Computed values

Y2O3 [Pbcn, #60] by SevenNet-0 (machine-learned potential) → enthalpy of formation -3.53 eV per atom; vs experimental value: Y2O3 (cubic, Ia-3): formation enthalpy -455.4 kcal/mol, or -3.95 eV/atom (298 K)
Mn2O3 [R-3, #148], -3% biaxial strain parallel to (0001), zero out-of-plane strain by DFT (PBEsol) → net spin moment 1.30 μ_B/atom
C5H8BrIN2OTe [P-1] by SevenNet-l3i5+D3(BJ) (machine-learned potential) → enthalpy of formation -0.28 eV per atom
RbLuTe2 [P6_3/mmc, #194] by DFT (PBEsol) → enthalpy of formation -1.31 eV per atom
Rb2TeO2F4 [I4/m] by HLE16 → mean clamped-ion dielectric constant 1.858, optical reflectance for 589 nm light 3.561 %, RI at 589 nm 1.465, absorption index k at 589 nm 0.000, RI at 193 nm 0.802, absorption index k at 193 nm 0.677
ZnInGaSe2Te2 [C2, #5] by DFT (r2SCAN) → calculated E_gap 1.36 eV
MgCd3SSe3 [P3m1, #156] by DFT (PBEsol) → enthalpy of formation -0.73 eV per atom
Ti3Rh2Cu2Al [Pmm2, #25], +2.4% equibiaxial strain in (001) by DFT (r2SCAN) → mean atomic volume 14.8 Å³ per atom
AgCl3 [R-3m, #166] by GFN1-xTB (tight binding) → mean atomic volume 25.9 Å³ per atom
C13H9NSe [P2_12_12_1, #19] by HSE06+D3(BJ) → calculated smallest direct gap 3.268 eV
CsFeF6 [R-3m, #166] by PBE0 → net spin moment 0.38 μ_B/atom
BaAgBi [P6_3/mmc, #194] by TASK → calculated smallest direct gap 0.150 eV